With HSE06, we obtain for a Sr substitutional on Ga in wurtzite GaN (charge 0, spin 1/2, about Cs symmetry, nucleus: N with 3 Ga at 1.96 to 1.98 Å and 1 Sr at 2.32 Å, with the most spin) a ¹⁴N isotropic hyperfine coupling constant of 30.9 MHz, a ¹⁴N anisotropic hyperfine constant b (A∥ = a + 2b) of 37.3 MHz, a CQ(¹⁴N) of 3.87 MHz, a quadrupolar asymmetry parameter ηQ of 0.04, a Voronoi spin population of the atom of 0.787 electrons and a Ns↑ − Ns↓ in the atom's PAW sphere of 0.021 electrons.